We ran SevenNet-0 (machine-learned potential) on WPt5 [R32] and found that its volume is 15.7 Å³/atom.

When As3 In6 P2 Sb1 [P3m1, No. 156] is calculated with DFT-PBEsol, the shear modulus (Hill average) is 25.23 GPa, the Young's modulus (Hill average) is 65.74 GPa, the elastic constant C11 is 90.73 GPa, the elastic constant C12 is 42.18 GPa, the elastic constant C13 is 31.22 GPa and the elastic constant C33 is 109.6 GPa.

When Ge4 Mo1 Si4 Ti2 W1 [C222, No. 21] is calculated with hybrid DFT (HSE06), the energy of formation is -0.31 eV/atom.

We ran hybrid DFT (HSE06) on BaFCl [P4/nmm] (on the lattice of EuFCl) (remark: without LO-TO splitting) and found that its top optical phonon is 335 cm-1.

We ran r2SCAN+D3(BJ) on CdI2-type HfSe2 (-2.4% biaxial strain in the (0001) plane) and found that its volume is 24.3 Å³/atom.

We ran HISS on Al1 Ga1 Pd1 [F-43m, No. 216] and found that its volume is 17.1 Å³/atom.

We ran PET-OMat-S (machine-learned potential) on C1 N3 Zr4 [Pmmm, No. 47] and found that its lowest optical phonon at the zone centre (negative if imaginary) is 130.5 cm⁻¹.

We ran DFT (r2SCAN) on Ba4N2HCl [R-3m] and found that its mean electron mass is 0.74 m_e.

When Ge1 La2 Ni3 [P-6m2, No. 187] (+1% biaxial strain in the (0001) plane, other dimensions held) is calculated with DFT (LDA), the density of states within about 0.2 eV of the Fermi level is 0.657 states/eV per atom, the energy relative to the unstrained cell is 3.065 meV/atom and the mean in-plane stress, positive in tension is 2.595 GPa.

We ran PET-MAD-S 1.6+D3(BJ) (machine-learned potential) on Al1 Hf1 Li1 Pd1 [F-43m, No. 216] and found that its volume is 15.4 Å³/atom.

We ran DFT (LDA) on Al4 Sn1 [I4/m, No. 87] and found that its computed band gap is 0.00 eV.

When Al1 Pd1 Ta1 [I4mm, No. 107] is calculated with PET-OMat-S (machine-learned potential), the energy of formation is -0.53 eV/atom.

We ran DFT-PBEsol on Al5 Ga2 N7 [R3m, No. 160] and found that its volume is 10.7 Å³/atom.

We ran DFT (r2SCAN) on Sb3AsN4O4 [P1] and found that its hole mass (harmonic mean over directions) is 2.473 m_e, its highest zone-centre vibration of the computed cell is 932.0 cm⁻¹ and its energy of mixing from SbNO and AsNO in the Cc structure is -0.604 meV/atom.

When Hf1 O9 Pb3 Ti2 [P4mm, No. 99] is calculated with hybrid DFT (HSE06), the density is 8.467 g/cm³, the mean distance to the nearest neighbour is 2.017 Å, the lattice constant a is 3.909 Å and the mean distance from the Hf site to its 5 nearest neighbours is 2.020 Å.

When O3 V1 Zn1 [Cmcm, No. 63] is calculated with DFT-PBEsol, the lowest optical phonon at the zone centre (negative if imaginary) is 80.25 cm⁻¹.